LaPd4Zn (Cmmm), -4.5% biaxial (100) strain at constant perpendicular cell length; r2SCAN meta-GGA; density of states within about 0.2 eV of the Fermi level 0.310 states/eV per atom; energy relative to the unstrained cell 79.49 meV/atom; mean in-plane stress, positive in tension -17.67 GPa
TiTaSi2 (P2/m); SG4; density of states within about 0.2 eV of the Fermi level 0.742 states/eV per atom; mean Fermi velocity 4.343 10⁵ m/s
CaLaPd2As2 (P-3m1), [11-20] axis strained by +3.6%, remaining dimensions unchanged; HSE06 hybrid DFT; density of states within about 0.2 eV of the Fermi level 0.229 states/eV per atom; energy relative to the unstrained cell 14.11 meV/atom; uniaxial stress, positive in tension 5.575 GPa
TaWRu6 (P4/mmm); DFT (PBEsol); density of states within about 0.2 eV of the Fermi level 1.044 states/eV per atom; shear modulus (Hill average) 166.1 GPa; Young's modulus (Hill average) 425.0 GPa; elastic constant C11 472.3 GPa; elastic constant C12 248.4 GPa; elastic constant C13 244.2 GPa
Zr6PtCu (Pm-3); DFT-LDA; density of states within about 0.2 eV of the Fermi level 1.282 states/eV per atom
CrMn2Ni (P4/mmm), [100] axis strained by +1.5%, remaining dimensions unchanged; DFT-LDA (remark: doubtful); density of states within about 0.2 eV of the Fermi level 1.081 states/eV per atom; mean Fermi velocity 1.972 10⁵ m/s; spin polarisation near the Fermi level -15.77 %; largest spin moment on one atom 2.858 μB
MgTiCuZn (F-43m), 20 GPa; OFR2; density of states within about 0.2 eV of the Fermi level 0.458 states/eV per atom; mean Fermi velocity 4.593 10⁵ m/s
SrZn2GaGe (I4mm); r2SCAN meta-GGA; density of states within about 0.2 eV of the Fermi level 0.229 states/eV per atom; Drude plasma energy (mean over directions) 4.931 eV; Drude plasma energy (in the basal plane) 5.469 eV; Drude plasma energy (along c) 3.622 eV; resistivity times mean free path, ρλ (mean over directions) 18.88 10⁻¹⁶ Ω m²; resistivity times mean free path, ρλ (in the basal plane) 15.75 10⁻¹⁶ Ω m²
Cu2HgPbS4 (I-42m); r2SCAN+SOC; density of states within about 0.2 eV of the Fermi level 0.242 states/eV per atom
TiIrGe (P-6m2), under uniaxial strain of -1.5% in the [0001] direction; DFT (PBEsol); density of states within about 0.2 eV of the Fermi level 0.612 states/eV per atom; mean Fermi velocity 4.597 10⁵ m/s; energy relative to the unstrained cell 3.626 meV/atom; uniaxial stress, positive in tension -5.637 GPa
Hf3GaN2 (Immm); r2SCAN+SOC; density of states within about 0.2 eV of the Fermi level 0.269 states/eV per atom
BaTl2 (Imma); r2SCAN meta-GGA; density of states within about 0.2 eV of the Fermi level 0.276 states/eV per atom
Ag5Al (P4/mmm), 6 GPa; r2SCAN+SOC; density of states within about 0.2 eV of the Fermi level 0.265 states/eV per atom
Mo2Co3Cu (P-6m2); DFT (PBEsol) (remark: doubtful: two programs disagree under PBEsol); density of states within about 0.2 eV of the Fermi level 0.939 states/eV per atom
RuGe2 (C2/m), 5 GPa; r2SCAN+SOC (remark: doubtful: the average over energy may be far from the value at the Fermi level itself, and can even change the other way); density of states within about 0.2 eV of the Fermi level 0.165 states/eV per atom
Sc2IrCu (Fm-3m), +2.4% biaxial (110) strain at constant perpendicular cell length; r2SCAN meta-GGA; density of states within about 0.2 eV of the Fermi level 0.584 states/eV per atom; mean Fermi velocity 4.975 10⁵ m/s; energy relative to the unstrained cell 17.10 meV/atom; mean in-plane stress, positive in tension 6.447 GPa